gaseous Nb(NtBu)Br⁻ (quartet, anion of: bromo(tert-butylimido)niobium) was studied in r²SCAN-D4//ωB97X-D3(BJ) (remark: the doublet is spin-contaminated, so the true gap may differ much), where its electronic energy of the doublet relative to the quartet equals 0.28 eV. gaseous PtOF (name: fluorooxoplatinum) was studied in B2GP-PLYP-D3(BJ)//ωB97X-D3(BJ) (remark: the doublet is spin-contaminated, so the true gap may differ much; a ground state's spin is unsure), where its electronic energy of the doublet relative to the quartet equals 0.33 eV. gaseous IrMeCl2⁺ (quartet, cation of: dichloro(methyl)iridium) was studied in PBE0-D3(BJ)//ωB97X-D3(BJ) (remark: a ground state's spin is unsure), where its electronic energy of the doublet relative to the quartet equals 0.07 eV. Within ωB97M-V//ωB97X-D3(BJ), gaseous MoCpH2 (name: (cyclopentadienyl)dihydridomolybdenum) is found to have an electronic energy of the doublet relative to the quartet of 0.19 eV. Within PBE0-D3(BJ)//ωB97X-D3(BJ), gaseous WCl3(OH)⁻ (quartet, anion of: trichloro(hydroxo)tungsten) (remark: the doublet is spin-contaminated, so the true gap may differ much) is found to have an electronic energy of the doublet relative to the quartet of 0.37 eV. gaseous WSCl (name: chlorosulfidotungsten) was studied in ωB97M-V//ωB97X-D3(BJ) (remark: the doublet is spin-contaminated, so the true gap may differ much), where its electronic energy of the doublet relative to the quartet equals 0.43 eV. gaseous Co(SiH3)⁻ (quartet, anion of: (silyl)cobalt) was studied in PBE0-D3(BJ)//ωB97X-D3(BJ) (remark: the doublet is spin-contaminated, so the true gap may differ much; a ground state's spin is unsure), where its electronic energy of the doublet relative to the quartet equals 0.08 eV. gaseous Ge2⁺ (quartet, cation of: digermanium) was studied in r²SCAN-D4//ωB97X-D3(BJ) (remark: the doublet is spin-contaminated, so the true gap may differ much), where its electronic energy of the doublet relative to the quartet equals 0.22 eV.